Simulation summary

| formula | space group | system | functional | remark | γ_surf [J m-2] |
|---|---|---|---|---|---|
| Ti3Nb2C2N3 | I4/mmm | (001) surface, 10.8 Å film | PBEsol | - | 2.05 |
| Sc3GaO | P6_3/mmc, hexagonal | (10-10)-oriented surface, 5.3 Å thick film | r2SCAN | - | 1.31 |
| CaZn | Pm-3m, cubic | (110)-oriented surface, 5.1 Å thick film | rev-vdW-DF2 | doubtful: it includes the strain energy of another functional's geometry | 0.75 |
| Hf2Ni2Sn | P4_2/mnm, tetragonal | (100)-oriented surface, 7.0 Å thick film | r2SCAN+rVV10 | doubtful: it includes the strain energy of another functional's geometry | 2.29 |
| Ti2PdNi2 | P4/mbm, tetragonal | (100)-oriented surface, 10.1 Å thick film | AM05 | doubtful: it includes the strain energy of another functional's geometry | 2.61 |
| η-AuSn4 | Ccce, orthorhombic | (010)-oriented surface, 11.8 Å thick film | vdW-DF-C09 | doubtful: it includes the strain energy of another functional's geometry | 0.67 |
| magnesium nitride | P6_3/mmc, hexagonal | (10-10)-oriented surface, 9.0 Å thick film | HSE12 | doubtful: it includes the strain energy of another functional's geometry | 1.40 |
| Zr4Ta2C5 | C2/m, monoclinic | (110)-oriented surface, 9.3 Å thick film | HSE06 | doubtful: it includes the strain energy of another functional's geometry | 2.87 |
| Ba6Mg5Ag | Cmmm, orthorhombic | (100)-oriented surface, 9.0 Å thick film | r2SCAN+SOC | doubtful: it includes the strain energy of another functional's geometry | 0.45 |
| Ni4Zn | I4/m, tetragonal | (110)-oriented surface, 7.8 Å thick film | MACE-MPA-0 (machine-learned potential) | - | 2.74 |
| Sn2HgBi2 | P-1, triclinic | (100)-oriented surface, 17.6 Å thick film | SCAN+rVV10 | doubtful: it includes the strain energy of another functional's geometry | 0.64 |
| Al2BPAs2 | P3m1, trigonal | (11-20)-oriented surface, 7.5 Å thick film | r2SCAN | - | 0.52 |
| Pb3S2Se | C2/c | (010) surface, 19.0 Å film | r2SCAN | - | 0.41 |
| Ir4Rh | I4/m, tetragonal | (110)-oriented surface, 12.8 Å thick film | PBEsol | - | 3.58 |
| Hf2Ni4ZnAl | P-3m1, trigonal | (10-10)-oriented surface, 7.0 Å thick film | r2SCAN+rVV10 | - | 2.86 |
| MgZn5Se4Te2 | P31m, trigonal | (10-10)-oriented surface, 12.4 Å thick film | TM | doubtful: it includes the strain energy of another functional's geometry | 0.34 |